Crystal  Symmetry  Functional  Result
orthorhombic intermetallic Zr₃Ru₄Al  Pmmm  r²SCAN  plasma frequency 4.39 eV; rms Fermi velocity 6.69 ×10⁵ m/s; resistivity times mean free path 17.9 ×10⁻¹⁶ Ω m²; lowest plasma frequency 3.53 eV; highest plasma frequency 5.24 eV; resistivity times mean free path along best axis 13.5 ×10⁻¹⁶ Ω m²
HfZrCo2  P4/mmm  r²SCAN  states at Fermi level with spin-orbit coupling 0.44 per eV per atom; cohesive energy with spin-orbit coupling 5.58 eV/atom
mullite-type Bi₂Fe₂Al₂O₉  -  r²SCAN+U  energy above hull 19 meV/atom; density 6.20 g/cm³; formation energy with spin-orbit coupling -2.094 eV/atom
tetragonal lanthanum silver silicide (La₂AgSi₂)  P4/mbm  r²SCAN  interband ε2 (0.5 eV) 30; interband ε2 (0.75 eV) 24; interband ε2 (1 eV) 19; interband ε2 (1.25 eV) 14; interband ε2 (1.5 eV) 15; interband ε2 (2 eV) 18
rhombohedral strontium palladium zinc boride (Sr₂Pd₆ZnB)  R3̄m  r²SCAN  plasma frequency 3.54 eV; rms Fermi velocity 5.57 ×10⁵ m/s; resistivity times mean free path 23.1 ×10⁻¹⁶ Ω m²; lowest plasma frequency 3.42 eV; highest plasma frequency 3.77 eV; resistivity times mean free path along best axis 19.6 ×10⁻¹⁶ Ω m²
hexagonal intermetallic Zr₆MnGa₂  P6̄2m  r²SCAN  mean Bader charge (Zr) 0.89 e; mean Bader charge (Mn) -1.92 e; mean Bader charge (Ga) -1.72 e
orthorhombic aluminum selenide (Al₂Se₃)  Imm2  r²SCAN+rVV10  nearest neighbours (Al–Se) 2.31 Å
orthorhombic strontium chromium plutonium nitride (SrCrPu₂N₄)  Cmcm  r²SCAN  formation energy -1.2 eV per atom
monoclinic C1 Te5 V4  C2/m  r²SCAN+rVV10  mean Bader charge (V) 1.20 e; mean Bader charge (C) -1.86 e; mean Bader charge (Te) -0.59 e
TaNbAu4  Cmmm  r²SCAN  interband ε2 (0.5 eV) 65; interband ε2 (0.75 eV) 48; interband ε2 (1 eV) 28; interband ε2 (1.25 eV) 20; interband ε2 (1.5 eV) 16; interband ε2 (2 eV) 9.5
hexagonal cesium titanium sulfide (Cs₆TiS₄)  P6₃mc  r²SCAN+rVV10  net magnetic moment 0.0 μB per atom
monoclinic potassium silver manganese bromide (K₂AgMnBr₆)  C2/m  r²SCAN+U+rVV10  magnetisation 0.16 T; spin polarisation at Fermi level 100 %